formula  space group  system  theory  remark  result
AuAg4  -  (001)-oriented film, thickness ≈ 10 Å, indexed as {100} in the underlying cubic cell, Cu substituted for the outermost Ag  r²SCAN  -  work function 4.23 eV
Zr2PdSe6  C2/m  -  BEEF-vdW  doubtful: it includes the strain energy of another functional's geometry  formation enthalpy -0.85 eV atom⁻¹
Zr2V3Al  R-3m  Mo_Zr center, doped with 25% molybdenum  SCAN+rVV10  -  density of states within about 0.4 eV of the Fermi energy 1.246 states/eV per atom
EuS2  Immm  -  PET-OMat-S (machine-learned potential)  -  compression modulus 35 GPa
Ti3NbCo8  Cm  Ag_Ti center (next to 12 Co and 4 Ti), 1 of 9 replaced  r²SCAN  -  density of states within about 0.4 eV of the Fermi energy 1.315 states/eV per atom
In2GaAs2Sb  Pm  -  GGA-PBEsol  -  Hill shear modulus 26.60 GPa; Hill Young's modulus EH 68.52 GPa; ν_VRH 0.288; theoretical Vickers hardness (Hv, empirical model) 4.017 GPa
Hf4FeZn3  P4/mmm  V_Hf^{×} center (14-fold site), relative to the pure elements, supercell of 32 atoms  MACE-MPA-0 (machine-learned potential)  -  formation energy E_f 2.14 eV
Ni4In3Bi3  Pm  Mn substituting for Ni (site 3 of 4), 25% Mn  GGA-PBEsol  -  average distance from the impurity site to the 7 nearest atoms 2.704 Å; ΔV/V (per-atom volumes) 2.401 %
Ta2W2S7Te  P3m1  V_S^{×} center (site 5 of 7), relative to the pure elements, supercell of 36 atoms  SCAN+rVV10  doubtful: it includes the strain energy of another functional's geometry  formation energy E_f 2.91 eV
Ta8Pt  Fmmm  Zr_Ta center (next to 8 Ta), 1 of 32 replaced  GGA-PBEsol  -  ΔE_sub 0.42 eV
Hf4Co7Ge6  Im-3m  Ti_Hf center, 1 of 8 replaced  r²SCAN  -  ΔE_sub 0.38 eV
ZrWMo2S8  P3m1  In_Mo center (site 2 of 2), 1 of 8 replaced  r2SCAN+rVV10  -  lattice constant a 3.302 Å; unit-cell parameter c 24.69 Å; average distance from the impurity site to the 6 nearest atoms 2.561 Å; ΔV/V (per-atom volumes) 1.863 %
BaNbRhO6  P312  (11-20) surface, d_slab = 10.5 Å  GGA-PBEsol  doubtful: the cells may be in different spin or electronic states, so their differences needn't come from the stated change  ionisation energy 5.86 eV
Zr3PtCu2Al3  P-62m  (10-10) surface, 5.7 Å film  r2SCAN+SOC  -  density of states within about 0.2 eV of the Fermi energy 0.938 states/eV per atom
BaCa2Ag3O6  C2/m  -  HSE06  -  formation enthalpy -1.35 eV atom⁻¹
Nb3Ge2  P4/mbm  (100) surface, 10.2 Å film  optB88-vdW  -  work function 4.48 eV